Calculated properties

[r2SCAN+rVV10] ZrO(C2O4) (space group C2/c): theoretical density = 3.26 g/cm3, energy relative to the most stable decomposition products = 98 meV per atom, atomization energy per atom = 6.56 eV per atom
[r2SCAN] LiBe4P3 (space group R-3m, No. 166): theoretical density = 2.12 g/cm3, energy relative to the most stable decomposition products = 15 meV per atom, atomization energy per atom = 3.81 eV per atom
[r2SCAN+U] CrVO5 (space group P4/n): theoretical density = 3.56 g/cm3, energy relative to the most stable decomposition products = 77 meV per atom
[r2SCAN+rVV10] NH4Mo2F13 (space group P1, No. 1): theoretical density = 3.35 g/cm3, energy relative to the most stable decomposition products = 17 meV per atom, atomization energy per atom = 4.06 eV per atom
[r2SCAN] La2Fe2GaGe2Si (space group P1, No. 1): theoretical density = 6.63 g/cm3, energy relative to the most stable decomposition products = 58 meV per atom, atomization energy per atom = 4.65 eV per atom, total density of states (TDOS) at EF = 0.36 per eV per atom
[r2SCAN] YHg2 (space group P6/mmm, No. 191): theoretical density = 11.38 g/cm3, energy relative to the most stable decomposition products = 8 meV per atom, atomization energy per atom = 2.18 eV per atom, total density of states (TDOS) at EF = 0.52 per eV per atom
[r2SCAN+U] Co2IrO4 (space group Imma): theoretical density = 7.99 g/cm3, energy relative to the most stable decomposition products = 68 meV per atom
[r2SCAN] Zn2WO5 (space group C2/c): theoretical density = 6.25 g/cm3, energy relative to the most stable decomposition products = 61 meV per atom, atomization energy per atom = 5.09 eV per atom